Simulation summary

Ga2Si2O7 (P2_1/c, no. 14), (010) surface, outermost layer 2 O, subsurface Ga
functional: DFT (r2SCAN)
surface energy γ: 1.22 J/m²

KP (P2_12_12_1, no. 19), (011) surface, outermost layer K, subsurface K and K
functional: r²SCAN+rVV10
surface energy γ: 0.33 J/m²

delafossite LuAgO2 (R-3m), (0001) surface, ending in half a plane of Ag over O
functional: DFT (r2SCAN)
surface energy γ: 1.22 J/m²

Pb6CdTeO10 (C2221), (110) surface, ending in Pb over half a plane of Pb2O2 and O
functional: DFT (r2SCAN)
surface energy γ: 0.35 J/m²

BaSe2 (C2/c, no. 15), (111) surface, outermost layer Se, subsurface Ba, Se and Se
functional: r²SCAN+rVV10
surface energy γ: 0.44 J/m²

LuBiO3 (Pnma, no. 62), (100) surface, outermost layer 2 O, subsurface BiO, 2 Lu, BiO, 2 O, 2 O and BiO
functional: DFT (r2SCAN)
surface energy γ: 0.98 J/m²

L12 Ni3Sn (Pm-3m, no. 221), (110) surface, outermost layer a half layer of NiSn, subsurface 2 Ni
functional: DFT (r2SCAN)
surface energy γ: 1.95 J/m²

GaAlP2 (I-42d), (101) surface, ending in half a plane of P over Ga, P and Al
functional: DFT (r2SCAN)
surface energy γ: 1.31 J/m²

CaIr2O6 (P-31m), (0001) surface, ending in half a plane of Ca over 3 O
functional: DFT (r2SCAN)
surface energy γ: 0.88 J/m²

full-Heusler Co2CrGa, (110) surface, outermost layer Co2CrGa, subsurface Co2CrGa
functional: DFT (r2SCAN)
surface energy γ: 2.34 J/m²

KCuUS3 (Cmcm, no. 63), (010) surface, outermost layer K, subsurface 2 S
functional: DFT (r2SCAN)
surface energy γ: 0.44 J/m²

orthorhombic SiS2, (110) surface, outermost layer S, subsurface S and 2 Si
functional: r²SCAN+rVV10
surface energy γ: 0.11 J/m²

NiSbF (Pmmn, no. 59), (021) surface, outermost layer NiSb, subsurface 2 F
functional: DFT (r2SCAN)
surface energy γ: 0.31 J/m²

Pd3Pt2Ag (P4/mmm), (101) surface, ending in PdPt over PdAg
functional: DFT (r2SCAN)
surface energy γ: 1.67 J/m²

NbPtGe (Pnma, no. 62), (210) surface, outermost layer Ge, subsurface Nb
functional: DFT (r2SCAN)
surface energy γ: 1.46 J/m²

K3LiP2O7 (C222_1, no. 20), (110) surface, outermost layer O, subsurface Li and O
functional: DFT (r2SCAN)
surface energy γ: 0.50 J/m²